crystal  space group  theory  electron effective mass [m_e]
Al2Ga2InSb5  Cm, monoclinic  r2SCAN  0.05